Q: What does r2SCAN ΔSCF on r2SCAN+rVV10 geometries give for a surface Ru atom (bonded to 4 H and 9 Ru; 0.1 Å above the adsorbate-free surface's top heavy atom) beside adsorbed atomic H on Ru(0001), with a full layer of H in fcc hollows (coverage 0.99 per nm²)?
A: The Ru 3d5/2 binding energy (referenced to the Fermi level, calibrated to one measured line) is 279.99 eV, the Ru 3d5/2 core-level shift with respect to the substrate line is -0.01 eV, the initial-state Ru 3d5/2 chemical shift referenced to the substrate signal is -0.11 eV and the relaxation contribution to the Ru 3d5/2 chemical shift with respect to the substrate peak is 0.10 eV.

Task: estimate the RPBE ΔSCF on r2SCAN+rVV10 geometries result for a surface Ru atom (bonded to 6 Al and 4 Ru, and to 2 C of the adsorbate; 0.2 Å above the adsorbate-free surface's top heavy atom; one of 2 alike) beside reacted Cr(CO)6 (split into C5CrO5 (on Al and Ru) and CO (on Al and Ru)) on bare, unpassivated (110) RuAl (coverage 1.00 per nm²) (remark: its lab check passed, but had no case like this; its calibration, in a metal, may not carry over; other products may be lower).
Answer: Ru 3d5/2 binding energy (referenced to the Fermi level, calibrated to one measured line) 279.19 eV

Q: What does HSE06 ΔSCF on r2SCAN+rVV10 geometries give for a Ru atom (bonded to 10 C) of gaseous (2,4-dimethylpentadienyl)(ethylcyclopentadienyl)ruthenium (Ru(EtCp)(dmpd)) (isolated molecule) (remark: its lab check passed, but lacked some of these elements; its calibration, in a metal, may not carry over; less sure for a transition metal in a compound)?
A: The vacuum-referenced Ru 3d5/2 core-level binding energy calibrated against one experimental peak is 285.62 eV.

Q: What does PBEsol ΔSCF on r2SCAN+rVV10 geometries give for a Ru atom (in O4Ru; bonded to 4 O, and to Si of the surface) of reacted RuO4 (split into Ru (on Si) and 4 × O (on Si)) on Si(100)-(2×1):Cl with Cl–Si–Si–Cl dimers (coverage 0.85 per nm²) (remark: its lab check passed, but had no case like this; its calibration, in a metal, may not carry over; other products may be lower; less sure, as electrons probably drifted into a level that the hole pulls down; less sure for a transition metal in a compound)?
A: The Ru 3d5/2 core-electron binding energy (CEBE) from the adsorbate-free substrate's vacuum level on a scale anchored to one measured line is 284.38 eV.